First-principles data

| compound | space group | method | result |
|---|---|---|---|
| La4PdAl | P21/m | DFT-r2SCAN | interband ε2 at 0.5 eV 78; interband ε2 at 0.75 eV 55; interband ε2 at 1 eV 41; interband ε2 at 1.25 eV 36; interband ε2 at 1.5 eV 34; interband ε2 at 2 eV 22 |
| SrPtAs | P-6m2 | DFT-r2SCAN | interband ε2 at 0.5 eV 0.08; interband ε2 at 0.75 eV 0.26; interband ε2 at 1 eV 0.41; interband ε2 at 1.25 eV 14; interband ε2 at 1.5 eV 28; interband ε2 at 2 eV 5.3 |
| As2CaCu2 | I4/mmm | DFT-r2SCAN | interband ε2 at 3 eV 12; interband ε2 at 5 eV 7.9 |
| MoRhV2 | P4/mmm | DFT-r2SCAN | interband ε2 at 3 eV 24; interband ε2 at 5 eV 11 |
| Hf2NiV3 | R-3m | DFT-r2SCAN | interband ε2 at 3 eV 16; interband ε2 at 5 eV 8.8 |
| AgAu3 | I4/mmm | DFT-r2SCAN | interband ε2 at 0.5 eV 48; interband ε2 at 0.75 eV 26; interband ε2 at 1 eV 8.7; interband ε2 at 1.25 eV 4.3; interband ε2 at 1.5 eV 2.4; interband ε2 at 2 eV 1.0 |
| AuLa3ORh | P21/m | DFT-r2SCAN | interband ε2 at 0.5 eV 56; interband ε2 at 0.75 eV 36; interband ε2 at 1 eV 26; interband ε2 at 1.25 eV 22; interband ε2 at 1.5 eV 17; interband ε2 at 2 eV 11 |
| AlAu6Ba2Mg | R-3m | DFT-r2SCAN | interband ε2 at 0.5 eV 40; interband ε2 at 0.75 eV 33; interband ε2 at 1 eV 28; interband ε2 at 1.25 eV 31; interband ε2 at 1.5 eV 17; interband ε2 at 2 eV 15 |
| Ba2Rh2Sb | C2/c | r²SCAN+rVV10 | interband ε2 at 3 eV 12; interband ε2 at 5 eV 5.7 |
| BaPdSb2 | Cmcm | r²SCAN+rVV10 | interband ε2 at 0.5 eV 55; interband ε2 at 0.75 eV 32; interband ε2 at 1 eV 20; interband ε2 at 1.25 eV 16; interband ε2 at 1.5 eV 14; interband ε2 at 2 eV 12 |
| Ca2ZnGa3 | Cm | DFT-r2SCAN | interband ε2 at 3 eV 17; interband ε2 at 5 eV 4.8 |
| AgGa2In2 | P4/mbm | DFT-r2SCAN | interband ε2 at 3 eV 7.1; interband ε2 at 5 eV 2.2 |
| ordered La3IrSe1.5S0.5 | C2/m | r²SCAN+rVV10 | interband ε2 at 3 eV 11; interband ε2 at 5 eV 8.5 |
| C2HfZr2 | C2/c | DFT-r2SCAN | interband ε2 at 0.5 eV 22; interband ε2 at 0.75 eV 16; interband ε2 at 1 eV 15; interband ε2 at 1.25 eV 15; interband ε2 at 1.5 eV 14; interband ε2 at 2 eV 16 |
| AlZr3 | P63/mmc | DFT-r2SCAN | interband ε2 at 0.5 eV 79; interband ε2 at 0.75 eV 53; interband ε2 at 1 eV 55; interband ε2 at 1.25 eV 43; interband ε2 at 1.5 eV 27; interband ε2 at 2 eV 24 |
| ordered Ba0.5Ca0.5PdAl2 | Amm2 | DFT-r2SCAN | interband ε2 at 0.5 eV 61; interband ε2 at 0.75 eV 55; interband ε2 at 1 eV 31; interband ε2 at 1.25 eV 18; interband ε2 at 1.5 eV 14; interband ε2 at 2 eV 9.3 |
| B2 AuMg | Pm-3m | DFT-r2SCAN | interband ε2 at 3 eV 2.4; interband ε2 at 5 eV 2.4 |
| AlMoV2 | P4/mmm | DFT-r2SCAN | interband ε2 at 3 eV 24; interband ε2 at 5 eV 9.5 |
| In6LaPd | P4/mmm | DFT-r2SCAN | interband ε2 at 0.5 eV 68; interband ε2 at 0.75 eV 44; interband ε2 at 1 eV 32; interband ε2 at 1.25 eV 32; interband ε2 at 1.5 eV 27; interband ε2 at 2 eV 29 |
| CuOTi3 | Cmcm | DFT-r2SCAN | interband ε2 at 3 eV 13; interband ε2 at 5 eV 6.4 |
| FePt2Sc | P4/mmm | DFT-r2SCAN | interband ε2 at 3 eV 21; interband ε2 at 5 eV 9.6 |
| Al2Ir3Ti2 | R-3m | DFT-r2SCAN | interband ε2 at 3 eV 20; interband ε2 at 5 eV 11 |
| In4Sc3Zn2 | C2/m | DFT-r2SCAN | interband ε2 at 0.5 eV 38; interband ε2 at 0.75 eV 30; interband ε2 at 1 eV 24; interband ε2 at 1.25 eV 21; interband ε2 at 1.5 eV 24; interband ε2 at 2 eV 20 |
| Pt2Si2Sm | P4/nmm | DFT-r2SCAN | interband ε2 at 3 eV 9.9; interband ε2 at 5 eV 9.0 |